r2SCAN+U gives CoP3O9 [Pccn] an average volume of cobalt atoms by Bader partitioning of 7.4 Å^3, an average volume of phosphorus atoms by Bader partitioning of 2.8 Å^3 and an average volume of oxygen atoms by Bader partitioning of 15.9 Å^3.
r²SCAN gives Hf2MoIr [P4/mmm] a ΔEf of -0.6 eV per atom.
r²SCAN gives Sc2FePtC [P4/mmm] a reflectivity (450 nm) of 44 %, a reflectivity (550 nm) of 45 %, a reflectivity (633 nm) of 44 % and a reflectivity (650 nm) of 45 %.
r2SCAN+U predicts that weberite-type Ba2U2O7 has a valence-band separation Ev1 − Ev2 within the VBM spin channel of 0.00 eV and a separation of the valence-band edges of the two spin channels of 0.11 eV.
r²SCAN predicts that Na3CaB5O10 [P-1] has an electron effective mass m* along a direction tilted 18° from the reciprocal axis a* of 0.50 mₑ, an electron effective mass me* at 30° to [11−1] of 0.56 mₑ and an electron mass 20° off the c-axis of 0.68 mₑ.
r2SCAN+rVV10 gives Y6Bi3SbAs2 [C2/m] (remark: metallic, and in good metals electrons carry most of the heat) a ratio of bulk to shear moduli (K/G) of 1.59, a P-wave velocity VP of 4.24 km s⁻¹, a sound velocity vT (shear mode) of 2.48 km s⁻¹, a mean acoustic wave velocity of 2.75 km s⁻¹, a θD of 268 K and a theoretical minimum κL of 0.55 W/m·K.
r2SCAN+rVV10 gives Ba4BiS2 [Cmcm] a ΔEf of -1.8 eV per atom.
r2SCAN + SOC predicts that C2H3KN8O2 [P-1] has a hole-band spin splitting of 0.00 meV, a k-linear spin-splitting coefficient of the valence band of 0.00 eV Å, a conduction-band spin splitting of 0.00 meV and a linear spin-splitting coefficient of the conduction band of 0.00 eV Å.
r2SCAN+rVV10 gives RhSe [Cmcm] a CIE L* of 68, a CIELAB red-green coordinate a* of -4, a CIELAB yellow-blue coordinate b* of -5 and a CIELAB chroma of 6.
r2SCAN+rVV10 predicts that BiCu3O2(SeO3)2Br [Pmmn] has an in-plane hole effective mass of 1.7 mₑ, a mh* (DOS) of 1.9 mₑ, a 300 K effective density of valence-band states NV of 6.6e+19 cm⁻³, a valence-band separation Ev1 − Ev2 within the VBM spin channel of 0.00 eV and a separation of the valence-band edges of the two spin channels of 0.10 eV.
r2SCAN shifted to the HSE06 gap predicts that Cu6WSiS8 [P63mc] has a calculated onset–gap separation (E_onset − E_gap) of 0.06 eV, an optical absorption edge at 10 μm⁻¹ (direct transitions only) of 2.69 eV, an α_direct at λ = 589 nm of 0.00 per μm and a theoretical maximum power conversion efficiency of a 0.5 μm thick solar cell from direct absorption of 16.1 %.
r2SCAN shifted to the HSE06 gap predicts that GdZn3N3 [P63/mmc] has an ordinary refractive index at 589 nm of 2.83 and a c-axis refractive index at 589 nm of 2.76.
r²SCAN predicts that K2CmF7 [C2/c] has a mean Bader effective charge QB of K of 0.91 e, a mean net Bader charge per curium atom of 2.78 e and a mean Bader effective charge QB of F of -0.66 e.
r2SCAN+rVV10 shifted to the HSE06 gap predicts that C13H13F3O3S [Cc] has a refractive index at 589 nm for light polarized along b of 1.57, a RI at 589 nm (11° from the c axis) of 1.68 and a n(589 nm) at 24° from the a axis of 1.79.
r2SCAN+U gives CoMnV4O12 [P1] a me* (DOS) of 5.2 mₑ, a Nc at 300 K of 3e+20 cm⁻³, a ΔE to next CB (same spin) of 0.01 eV, an opposite-spin CB edge relative to the overall CB minimum of 0.06 eV, a mh* of 24 mₑ and a mh* (DOS) of 11 mₑ.
r²SCAN gives Sr2Zn3Ga2 [C2/m] a shear modulus μ of 22.0 GPa, a modulus of elasticity in tension of 56.3 GPa, a Poisson's ratio of 0.28, a ρ of 5.02 g/cm^3, a hydrostatic bulk modulus of 41.8 GPa and an elastic anisotropy index Aᵁ of 2.4.